{"formula": "one adsorbed iridium atom at a step with a triangular microfacet (B type) on the (111) surface of copper", "xc": "RPBE", "remark": "the same calculation in r2SCAN+rVV10 missed its lab check on metal adatoms; the adatom is metastable, as it's lower once it enters or rearranges the surface", "adatom adsorption energy at the lower step edge, referenced to the isolated atom (negative if bound) [eV]": -4.716}